Simulation summary

crystal & symmetry & functional & volume [Å^3/atom] \\
\hline
Tl2BaGeTe4 & I-42m & r²SCAN+rVV10 & 34.2 \\